DFT results

## ZrTa2B6 (space group P6/mmm), temperature: 1600
PET-MAD corrected by r2SCAN, by classical dynamics results
mean linear thermal expansion coefficient from 300 to 1600 K by molecular dynamics with a DFT-corrected potential: 9.0 10⁻⁶/K